First-principles data

| compound | symmetry | case | method | remark | result |
|---|---|---|---|---|---|
| In3P2Sb | I4/mmm | at a pressure of 1 GPa | r2SCAN-L | - | density of states within about 0.2 eV of the Fermi energy 0.526 states/eV per atom |
| HfAu2 | I4/mmm | - | r2SCAN | - | volume per atom 18 A^3/atom |
| Al6PAs5 | R3 | - | WC | doubtful | conduction-band effective mass 0.30 m₀ |
| WCu7 | Fm-3m | constrained to the WRh7 lattice | PBEsol | - | isotropic aggregate V_P 3.805 km s⁻¹; polycrystalline shear wave velocity 2.017 km s⁻¹; Debye temperature from elastic constants 280.5 K |